DFT results

We ran r²SCAN on Ac2(CN2)NCl in Cmmm and found that its electron DOS mass mde is 1.2 m0, its effective density of states for electrons at T = 300 K is 3.3e+19 per cm³, its E_CB2 − E_CB1 is 0.68 eV, its hole eff. mass is 1.6 m0, its valence-band density-of-states effective mass is 1.9 m0 and its 300 K effective density of valence-band states NV is 6.7e+19 per cm³.
We ran r²SCAN on Ca2SiN2 in Cmce and found that its Ca 3d contribution to N(EF) in states per eV per Ca atom is 0.025, its Si 3p contribution to N(EF) in states per eV per Si atom is 0.070 and its N 2p contribution to N(EF) in states per eV per N atom is 0.034.
When La3RhIn3Pb2 in P-62m is calculated with r²SCAN, the real part of the relative permittivity at 633 nm is 2.8 and the Im(ε) at 633 nm is 20.
We ran r²SCAN on La2Cu4InSn3 in P-4m2 and found that its interband ε2 at 0.5 eV is 58, its interband ε2 at 0.75 eV is 29, its interband ε2 at 1 eV is 17, its interband ε2 at 1.25 eV is 14, its interband ε2 at 1.5 eV is 17 and its interband ε2 at 2 eV is 18.